Computed values

Q: What does r²SCAN give for ReMnNdO₆ (space group P2₁)?
A: The density is 6.83 g/cm³ and the energy above competing phases is 26 meV/atom.

Q: What does r2SCAN+rVV10 give for MnFeO₄H (space group Pc)?
A: The energy of formation is -1.73 eV/atom.

Q: What does r²SCAN give for Mn₃MgN (space group Pm3̄m) (remark: the magnetic order is undecided)?
A: The largest atomic moment is 3.13 μB, the magnetisation is 0.00 T, the size of the spin polarisation at Fermi level is 0.0 % and the lead of parallel spins over the best other order is -1.8 meV per magnetic atom.

Q: What does vdW-DF3-opt2 give for HfHg₂I₆ (space group R3̄)?
A: The volume is 37.2 Å³/atom.

Q: What does r²SCAN give for Sr2AsF (space group Pnma)?
A: The density is 4.29 g/cm³, the energy above competing phases is -4 meV/atom and the cohesive energy is 4.27 eV/atom.

Q: What does r²SCAN give for ScLaGe (space group I4/mmm)?
A: The bulk modulus is 65 GPa.

Task: estimate the GGA-PBE result for Lu₃S₄ (space group I4̄3d).
Answer: calculated band gap 0.00 eV

Task: estimate the r²SCAN result for In₃Rh₆Li₇ (space group R3̄m) (species: Li).
Answer: mass that the first step takes up as Li 1.4 %

Q: What does r2SCAN+rVV10 give for Bi₂InMgCs (space group I4̄m2)?
A: The shear modulus is 14.2 GPa and the Young's modulus is 35.4 GPa.

Task: estimate the r²SCAN result for NaAgHg2F6 (space group R3).
Answer: volume 14.8 Å³/atom

Q: What does GGA-PBEsol give for ε-TiO?
A: The phonon-limited resistivity at 300 K is 23.7 μΩ cm.
As measured, TiO (NaCl type, Fm-3m) has a resistivity of 300 μΩ cm (300 K).

Task: estimate the r2SCAN+D4 result for Ge₃As₂Te₃ (space group R3m).
Answer: net moment 0.00 μB/atom

Task: estimate the vdW-DF-cx result for MgCl₂ (space group Cmce).
Answer: density 2.28 g/cm³
Measurements on MgCl2 (chloromagnesite, R-3m) find a density of 2.325 g/cm³.

Task: estimate the r²SCAN result for SnAgGd (space group P6₃mc).
Answer: density 8.78 g/cm³, energy above competing phases -79 meV/atom, cohesive energy 4.02 eV/atom and states at Fermi level 0.12 per eV per atom

Task: estimate the r2SCAN+rVV10 result for Mn₄O₃Se (space group P4̄m2).
Answer: volume 14.7 Å³/atom

Task: estimate the r2SCAN+rVV10 result for Sr₂Rb₂NF₃ (space group R3̄m).
Answer: energy of formation -2.52 eV/atom

Task: estimate the r2SCAN+U result for Mn₅LiO₆ (space group P31m) (remark: the magnetic order is undecided).
Answer: net moment 0.41 μB/atom

Task: estimate the HSE result for Mn₂CsAsTe (space group I4mm).
Answer: calculated band gap 1.77 eV

Task: estimate the r2SCAN+D4 result for TaI₄Br (space group Pmmn).
Answer: volume 46.0 Å³/atom

Q: What does r²SCAN give for PtIrRh (space group P3m1)?
A: The energy of formation is -0.01 eV/atom.

Q: What does HSE give for SrMg2Bi2 (space group P-3m1)?
A: The calculated least direct gap is 1.13 eV.

Task: estimate the r²SCAN result for Pt₄Sr₂Si (space group I4̄).
Answer: net moment 0.00 μB/atom

Task: estimate the r²SCAN result for TiCr₂O₅ (space group C2/c).
Answer: shear modulus 112 GPa and Young's modulus 285 GPa

Task: estimate the r²SCAN result for Fe₄MgAs₂ (space group P4₂/mnm).
Answer: largest atomic moment 2.83 μB, magnetisation 1.24 T, size of the spin polarisation at Fermi level 45 % and lead of parallel spins over the best other order 28.3 meV per magnetic atom

Task: estimate the r²SCAN result for CuMgP (space group Pnma).
Answer: spin polarisation of a current along its best direction 0.0 %, largest altermagnetic splitting 0.00 eV and mean altermagnetic splitting 0.000 eV

Q: What does r²SCAN give for TaInSr₂O₆ (space group R3)?
A: The net moment is 0.00 μB/atom.

Q: What does a learned potential, which relaxed it where DFT didn't give for K2Tl8Se5 (space group I422)?
A: The volume, as a learned potential alone relaxes it is 30.14 Å³ per atom, the formation energy, as a learned potential alone relaxes it is -0.530 eV per atom and the energy above rivals, as a learned potential alone relaxes it is 0.0 meV per atom.

Task: estimate the r2SCAN+D4 result for SbAs₃TeS₅ (space group P2₁).
Answer: density 4.02 g/cm³

Q: What does GGA-PBE give for Rb3AgCl2 (space group P-62m)?
A: The energy of formation is -1.26 eV/atom.

Q: What does HSE give for wurtzite-stannite SnHgAg₂S₄?
A: The calculated band gap is 1.03 eV.
Experiment gives SnHgAg2S4 (Pmn21) a band gap of 1.32 eV (wurtzite-stannite).

Task: estimate the HSE result for LuLiO₂ (space group Pnnm).
Answer: net moment 0.00 μB/atom

Q: What does r2SCAN+U give for CrF₃ (space group Imma)?
A: The net moment is 0.00 μB/atom.